DFT results

Within r²SCAN, an O atom (bonded to 3 In and 1 Ga; to 2 In and 1 Ga without the defect; 3.25 Å from the defect) at an O vacancy (charge +2; the missing O was bonded to 1 In, 1 Ga and 1 Zn; nearest metals In at 2.2 Å, Zn at 2.7 Å, Ga at 2.8 Å, Zn at 3.0 Å and Zn at 3.2 Å) in a-InGaZnO4 (low density, 5.24 g/cc) (remark: not checked against measurements; a learned potential made the glass; without the cell's charged background, about 0.2 eV higher per unit of positive charge; with the core hole its sign may differ) is found to have an O 1s XPS binding energy shift (initial-state approximation) referenced to the mean of all O sites in the defect-free film of 0.94 eV and an initial-state chemical shift of the O 1s XPS binding energy from the same atom's defect-free value of 0.27 eV.